First-principles data

With r2SCAN+rVV10, we obtain for the reaction Ti-O + CH3OH → Ti-OCH3 + H-O of one molecule with one Ti-O bond in amorphous TiO2 (at one 2.08 Å bond picked for a low transition state, with the attacked Ti bonded to 5 O, and the leaving O to 2 Ti at an angle of 143° to the bond, at the transition state) (remark: a learned potential made the glass; other bonds change too; the attacked bond doesn't fully break) a Bader charge of the attacked Ti of 2.31 e, a Bader charge of the leaving O of -1.12 e, a Bader charge of the molecule's O of -1.20 e and a Bader charge of the transferred H of 0.64 e.